Calculated properties

formula	symmetry	system	theory	remark	result
Mn3Co	Pm-3m	-	LAK	doubtful: a missing or small moment may come from starting with too little spin, or none	electronic DOS in a window of about ±0.2 eV centered on the Fermi energy 1.236 states/eV per atom
Al2Y	I4/mmm	at the lattice parameters of Mg2Y	revTPSS	-	electronic DOS in a window of about ±0.2 eV centered on the Fermi energy 0.916 states/eV per atom; Fermi-surface average of v_F 5.094 10⁵ m/s
CrIr3Mn3V	P-6m2	under uniaxial strain of -1% in the [11-20] direction	HSE	doubtful: the cells may differ in a second way, such as a distortion that only some of them made, so their differences needn't come from the stated change	electronic DOS in a window of about ±0.2 eV centered on the Fermi energy 0.635 states/eV per atom; strain-induced change in total energy -27.41 meV per atom; uniaxial stress σ (positive in tension) 1.706 GPa
HfLu3Pd4	Cm	-	r2SCAN+SOC	-	electronic DOS in a window of about ±0.2 eV centered on the Fermi energy 0.537 states/eV per atom
BaPdTe2	I-4m2	-	WC	-	electronic DOS in a window of about ±0.2 eV centered on the Fermi energy 0.421 states/eV per atom; Fermi-surface average of v_F 4.761 10⁵ m/s
CHfNNb	I4_1md	-	GGA-PBEsol	-	electronic DOS in a window of about ±0.2 eV centered on the Fermi energy 0.302 states/eV per atom; polycrystalline shear modulus in the Voigt-Reuss-Hill approximation 191.9 GPa; aggregate Young's modulus Y (VRH) 471.1 GPa; elastic modulus C11 664.8 GPa; elastic modulus C12 110.2 GPa; elastic modulus C13 112.4 GPa
3R-TaS2	R3m	-3% uniaxial strain along [0001], other dimensions held	optB88-vdW	-	electronic DOS in a window of about ±0.2 eV centered on the Fermi energy 0.808 states/eV per atom; Fermi-surface average of v_F 2.568 10⁵ m/s; strain-induced change in total energy 3.673 meV per atom; uniaxial stress σ (positive in tension) -2.148 GPa
Mo5W2Zr	I4/mmm	-	optB88-vdW	-	electronic DOS in a window of about ±0.2 eV centered on the Fermi energy 0.550 states/eV per atom
Si2VW	P-6m2	-	SCAN	-	electronic DOS in a window of about ±0.2 eV centered on the Fermi energy 0.554 states/eV per atom; Fermi-surface average of v_F 3.567 10⁵ m/s
Ag2KSbSe4	I-42m	(100) biaxial strain, ε = -0.5%	DFT-LDA	-	electronic DOS in a window of about ±0.2 eV centered on the Fermi energy 0.033 states/eV per atom
Hf2MoVN2	Pm	-	rMS-RPBEl	-	electronic DOS in a window of about ±0.2 eV centered on the Fermi energy 0.560 states/eV per atom
C3Mo2NTi2	Cmmm	-	r²SCAN	-	electronic DOS in a window of about ±0.2 eV centered on the Fermi energy 0.339 states/eV per atom
CNTaZr	P6_3mc	-	DFT-LDA	-	electronic DOS in a window of about ±0.2 eV centered on the Fermi energy 0.254 states/eV per atom
C3Ti4	R3m	at the lattice parameters of Mo4C3	HSE12	-	electronic DOS in a window of about ±0.2 eV centered on the Fermi energy 0.424 states/eV per atom
WP2	Cmc21	+1% biaxial strain in the (100) plane	HSE	-	electronic DOS in a window of about ±0.2 eV centered on the Fermi energy 0.132 states/eV per atom; strain-induced change in total energy 4.165 meV per atom; avg. in-plane stress (+ = tension) 4.569 GPa
ordered MgSi0.5Sn0.5	I4/mmm	-	HSE	-	electronic DOS in a window of about ±0.2 eV centered on the Fermi energy 0.300 states/eV per atom; Fermi-surface average of v_F 12.56 10⁵ m/s; elastic modulus C11 62.39 GPa; elastic modulus C12 62.59 GPa; elastic modulus C13 39.10 GPa; elastic modulus C33 111.0 GPa
Al2GaTa	I4/mmm	-	optB88-vdW	-	electronic DOS in a window of about ±0.2 eV centered on the Fermi energy 0.141 states/eV per atom
TiNiPtAl	F-43m	-	r2SCAN-L	-	electronic DOS in a window of about ±0.2 eV centered on the Fermi energy 0.837 states/eV per atom; Fermi-surface average of v_F 2.994 10⁵ m/s
NbTe2Ti2	I4/mmm	at the lattice parameters of Hf2NbTe2	HSE06+D3(BJ)	-	electronic DOS in a window of about ±0.2 eV centered on the Fermi energy 0.534 states/eV per atom
HfNbSe2Te2	P-3m1	on the lattice of HfTiSe2Te2	DFT-LDA	-	electronic DOS in a window of about ±0.2 eV centered on the Fermi energy 0.618 states/eV per atom
ordered LaIn0.5Al0.5	P4/mmm	-	HSE	-	electronic DOS in a window of about ±0.2 eV centered on the Fermi energy 0.331 states/eV per atom; Fermi-surface average of v_F 4.552 10⁵ m/s
ScHfNi	P4/nmm	-	r2SCAN+rVV10	-	electronic DOS in a window of about ±0.2 eV centered on the Fermi energy 0.832 states/eV per atom
Au4PdY	R3m	-	r2SCAN-L	doubtful: the average over energy may be far from the value at the Fermi level itself, and can even change the other way	electronic DOS in a window of about ±0.2 eV centered on the Fermi energy 0.501 states/eV per atom
CHf3O2	Immm	(001) biaxial strain, ε = +2%	vdW-DF-cx	-	electronic DOS in a window of about ±0.2 eV centered on the Fermi energy 0.337 states/eV per atom
CrB-type niobium monoboride	-	-	r²SCAN	-	electronic DOS in a window of about ±0.2 eV centered on the Fermi energy 0.234 states/eV per atom; Fermi-surface average of v_F 5.892 10⁵ m/s
EuZn2GaSi	I4mm	-	HISS	-	electronic DOS in a window of about ±0.2 eV centered on the Fermi energy 0.186 states/eV per atom; spin polarisation near the Fermi level -4.13 %; largest atomic spin magnetic moment 6.976 μ_B
GaPd4Sc2Zn	P4/mmm	-	MS0	-	electronic DOS in a window of about ±0.2 eV centered on the Fermi energy 0.496 states/eV per atom
Heusler AlHfRh2	-	-	GGA-PBEsol	-	electronic DOS in a window of about ±0.2 eV centered on the Fermi energy 0.765 states/eV per atom; Fermi-surface average of v_F 3.473 10⁵ m/s
ReRh2	Cmcm	(010) biaxial strain, ε = -1%	GGA-PBEsol	-	electronic DOS in a window of about ±0.2 eV centered on the Fermi energy 0.613 states/eV per atom; strain-induced change in total energy 6.036 meV per atom; avg. in-plane stress (+ = tension) -7.229 GPa
AgCuPdZn	P4mm	-	MS-PBEl	-	electronic DOS in a window of about ±0.2 eV centered on the Fermi energy 0.333 states/eV per atom; Fermi-surface average of v_F 7.763 10⁵ m/s
TiF	R-3m	at 3 GPa	r2SCAN+D3(BJ)-ATM	-	electronic DOS in a window of about ±0.2 eV centered on the Fermi energy 0.316 states/eV per atom; Fermi-surface average of v_F 1.631 10⁵ m/s
NiTa3	Pm-3n	at the lattice parameters of V3Ni	GGA-PBEsol	-	electronic DOS in a window of about ±0.2 eV centered on the Fermi energy 0.787 states/eV per atom; largest atomic spin magnetic moment 0.000 μ_B